Simulation summary

r2SCAN gives monoclinic In5As3Se3 in Cm a mass per unit volume of 5.30 g cm⁻³, a formation energy with respect to competing phases of 14 meV per atom and a cohesive energy (E_coh) of 3.07 eV atom⁻¹.

r2SCAN gives tetragonal KNa2BN2 in I4/mmm a mass per unit volume of 2.26 g cm⁻³, a formation energy with respect to competing phases of -36 meV per atom and a cohesive energy (E_coh) of 3.78 eV atom⁻¹.

r2SCAN+U gives monoclinic La3Cu28GeO48 in Cm a mass per unit volume of 6.49 g cm⁻³ and a formation energy with respect to competing phases of 147 meV per atom.

r2SCAN predicts that Cu2In2TeS3 in C2 has a mass per unit volume of 5.18 g cm⁻³, a formation energy with respect to competing phases of 29 meV per atom and a cohesive energy (E_coh) of 3.51 eV atom⁻¹.